Calculated properties

HSE06 (partly with r2SCAN force constants) + T-matrix and Boltzmann transport gives Pt replacing C in 3C-carborundum (F-43m, No. 216) (with 1 × 10²⁰ cm⁻³ of charge-neutral defects) (remark: the same calculation in r2SCAN missed its lab check; from a small supercell, whose images affect the defect strongly) a relative lowering of the 300 K lattice thermal conductivity of 72 % and a thermal resistivity increment ΔW (300 K) of 4.9 m K/kW. PBEsol (partly with r2SCAN force constants) + T-matrix and Boltzmann transport predicts that a substitutional Ge atom in cubic diamond (carbon) (with 1 × 10²⁰ cm⁻³ of charge-neutral defects) (remark: the same calculation in r2SCAN missed its lab check) has a relative lowering of the 300 K lattice thermal conductivity of 75 % and a thermal resistivity increment ΔW (300 K) of 1.3 m K/kW.